First-principles data

[HISS] O vacancy close to the Si(111)/SiO2 interface, 2.5 Å from interface 2 in a-SiO2, coordinated by 2 Si (remark: one site in one model; one charge is only metastable; a lower state of another sort isn't counted; the same calculation in HSE06 missed its lab check): +1/0 CTL with respect to the VBM of Si = -2.48 eV
[HSE06] Si4O5N2/Si(001), Si dangling bond (backed by three Si, a centre of the Pb family) near the interface, 0.9 Å on the silicon side of interface no. 1 (remark: one site in one model; this method failed its lab check): 0/-1 CTL with respect to the VBM of Si = 1.08 eV
[HISS] dangling bond of Si3≡Si• type near the Si(001)/HfSiO4 interface, 0.7 Å below the upper HfSiO4/Si(001) interface (interface 1), in the Si (remark: one site in one model; the same calculation in HSE06 failed its lab check): +1/0 CTL with respect to the VBM of Si = 0.24 eV, 0/-1 CTL with respect to the VBM of Si = 1.30 eV
[HISS] N vacancy close to the Si(111)/Si3N4 interface, 5.1 Å from interface 2 in a-Si3N4, coordinated by 3 Si (remark: one site in one model; one charge is only metastable; not converged with the cell's size; the same calculation in HSE06 missed its lab check): +1/0 CTL with respect to the VBM of Si = 2.13 eV